PBEsol run on hexagonal BaBr2 (space group P-62m), +3% uniaxial strain along [1-100], other dimensions held (remark: without LO-TO splitting) finished: top zone-centre optical mode = 133 cm^-1